Computed values

Crystal; Space group; Case; Functional; Remark; Result; lab value
Al6NP4As; P3m1; -; GFN1-xTB (tight binding); -; lowest zone-center optical phonon frequency (negative if imaginary) 45.30 cm-1; -
Ti2Ta2Ru2Co3Ni3; Cm, monoclinic; -; DFT-PBEsol; doubtful: the cells may differ in a second way, such as a distortion that only some of them made, so their differences needn't come from the stated change; relative energy E_rel (reference: R3m ordering) 4.434 meV per atom; -
CdHg3S4; R3m; -; DFT-r2SCAN; -; compression modulus 59 GPa; -
ZnSc2HfO6; P-6m2, hexagonal; -; HSEsol; -; computed band gap 1.0 eV; -
CdHg2Zn2S5; R3m, rhombohedral; at a pressure of 2 GPa; DFT-PBEsol; -; me* 0.06 m_e; -
ordered Si0.5Sn0.5; I-4, tetragonal; -0.8% (001) biaxial strain; DFT (LDA); -; computed band gap 0.4 eV; -
ZrCu2Pb; P63/mmc; -; DFT-HSE06; -; computed band gap 0.0 eV; -
Sn3As2Se6; P-3, trigonal; -; PET-MAD-S 1.6 (machine-learned potential); -; volume 28 A^3/atom; -
scheelite-type LuVO4; I4_1/a, tetragonal; -2.4% (110) biaxial strain; DFT-r2SCAN; -; computed band gap 2.8 eV; unstrained LuVO4 (I41/amd): band gap 3.8 eV (single crystal)
Ga3Al2AsNP3; C222_1, orthorhombic; -; GFN1-xTB (tight binding); -; volume 20 A^3/atom; -
Am4AsP3; Pm-3m; -; DFT-r2SCAN; -; E_form -1.3 eV per atom; -
LuCo5; P6/mmm, hexagonal; -; PET-OMat-S (machine-learned potential); -; E_form -0.1 eV per atom; -